Within rev-vdW-DF2, CHCHCCH adsorbed on the Mo(110) surface is found to have a shortest bond from adsorbate C to surface Mo of 2.16 Å, a longest C-H bond length within the adsorbate of 1.13 Å and a longest C-C bond length within the adsorbate of 1.45 Å.